Simulation summary

Within HSE, the (100) surface plane of ordered Ga₀.₄Al₀.₆As₀.₆Sb₀.₄ [Imm2, #44] (8.3 Å film) is found to have an electron affinity χ of 3.9 eV. Within r²SCAN, the (100) surface plane of BaCuSn₃ [I4mm, #107] (9.8 Å film) (remark: doubtful) is found to have a DOS within ~0.2 eV of E_F of 0.291 states/eV per atom. Within HSE, the (11-20) surface of CrCdO6I [P312] (10.2 Å film) (remark: not the ground state; doubtful: two programs disagree under PBEsol) is found to have a highest spin magnetic moment among all atomic sites of 2.514 μ_B. The (101̄0) surface plane of AgCl₆K₂V [P3̄m1, #164] (11.9 Å film) was studied in GGA-PBEsol, where its DOS within ~0.2 eV of E_F equals 0.739 states/eV per atom, its spin polarization near the Fermi level equals 100 % and its highest spin magnetic moment among all atomic sites equals 1.794 μ_B. A neutral W-site vacancy (V_W) in tungsten tetrachloride (WCl₄) [C2/m, #12] (40-atom cell) was studied in GGA-PBEsol, where its theoretical electronic gap between occupied and empty levels equals 0.000 eV. The (110) surface plane of body-centered tetragonal gallium (14.0 Å film) was studied in r²SCAN (remark: doubtful), where its DOS within ~0.2 eV of E_F equals 0.409 states/eV per atom. Within GGA-PBEsol, the (112̄0) surface plane of BaH₄Ti [R3̄m, #166] (5.2 Å film) is found to have a DOS within ~0.2 eV of E_F of 0.472 states/eV per atom. Within HSE, the (100) surface plane of ordered BeSn₀.₅Ge₀.₅P₂ [I4̄, #82] (13.2 Å film) (remark: doubtful: the cells may differ in a second way, such as a distortion that only some of them made, so their differences needn't come from the stated change) is found to have an electron affinity χ of 4.9 eV.